{"formula": "ordered Ta₀.₂Nb₀.₈C", "sg": "Immm, no. 71", "case": "(105) slab, TaNb₄C₅ termination above TaNb₄C₅", "xc": "r2SCAN", "work function [eV]": 3.61}
{"formula": "V4O9", "sg": "Pnma", "case": "(100) surface, ending in O over V, O and O", "xc": "r2SCAN", "moment within spheres of topmost atoms (V) [μB]": 0.22}
{"formula": "ordered InAs₀.₅P₀.₅", "sg": "P-4m2, no. 115", "case": "neutral As vacancy defect, As-rich limit", "xc": "r2SCAN+rVV10", "formation energy [eV]": 2.87}
{"formula": "tetragonal double perovskite Ba₂YTaO₆", "case": "Y on the Ba site", "xc": "r2SCAN with HSE06 band edges", "remark": "further charges may be stable", "unpaired electrons (charge +1)": 0.00, "unpaired electrons (charge 0)": 1}
{"formula": "AgC6F5", "sg": "Cmcm", "case": "(110) surface, ending in F over F, C, CF and C", "xc": "r2SCAN+rVV10", "tensile surface stress averaged over directions [N/m]": 0.0}
{"formula": "titanium oxide Ti₃O", "sg": "P312, no. 149", "case": "pair of O_Ti and Ti_O antisite defects, charge: 0", "xc": "r2SCAN", "remark": "ends as another defect, in which an exchanged atom lies far from the site that it was given", "energy to exchange two nearby atoms [eV]": 5.71}
{"formula": "delta′-SrSiO₃", "case": "Si vacancy defect, Wyck. 4e, frac. coords [0.16, 0.09, 0.41]", "xc": "r2SCAN with HSE06 band edges", "zero phonon line (hole capture at charge -2) [eV]": 3.51, "relaxation energy (hole capture at charge -2) [eV]": 1.58, "mean phonon energy (hole capture at charge -2) [meV]": 55, "classical barrier to nonradiative capture (hole capture at charge -2) [eV]": 0.59, "emission peak if radiative (hole capture at charge -2) [eV]": 1.93, "emission width at 300 K (hole capture at charge -2) [eV]": 0.78}
{"formula": "calcium beryllium arsenide CaBe₂As₂", "sg": "P-3m1, no. 164", "case": "(10-11) slab, Be termination above As, from the bulk band edges", "xc": "HSE06", "electron affinity [eV]": 2.62}
{"formula": "c-BN", "case": "substitutional C on the B site paired with a N vacancy defect", "xc": "HSE06", "remark": "C_B–v_N(-2) can rearrange into a lower defect; the host may rearrange around C_B–v_N(-2); C_B–v_N can rearrange into a lower defect; v_N can rearrange into a lower defect", "binding energy (positive if they attract) (C_B(-1) + v_N(-1) → C_B–v_N(-2)) [eV]": 3.54}
{"formula": "sapphire (Al₂O₃)", "case": "substitutional C on the O site paired with Cu at an interstitial site", "xc": "HSE06", "remark": "C_O–Cu_i(+8) may not be converged; a level of C_O–Cu_i may be missing; shallow levels aren't counted", "highest stable charge [e]": 8}
{"formula": "indium gallium zinc oxide InGaZnO₄", "sg": "P2/m, no. 10", "case": "substitutional Al on the Ga site paired with substitutional Si on the Ga site, long-range-ordered alloy", "xc": "PBE0", "binding energy (positive if they attract) (Al_Ga(0) + Si_Ga(+1) → Al_Ga–Si_Ga(+1)) [eV]": 0.04}
{"formula": "scandium cobalt silicide ScCoSi", "sg": "Pnma, no. 62", "case": "(101) slab, ScSi termination above Sc", "xc": "r2SCAN", "moment within spheres of topmost atoms (Co) [μB]": 0.80}